Simulation summary

Within ωB97M-V/SMD//B3LYP-D4, the intermediate in the aqueous cleavage of the Ta-N bond of TaO(OH)2-NHTaO(OH)2 (a cluster model of the oxidised surface of a nitride of Ta) by H3PO4 (3 further explicit waters, etchant at 1 mol/L, a path on which the metal first binds the new group; at this point: with the bond whole and a new group other than water on the metal) is found to have a Wiberg bond index (WBI) for the Ta-N bond to the departing group of 0.53, an IAO charge on the central Ta atom of 2.04 e and a leaving-nitrogen IAO charge of -0.95 e.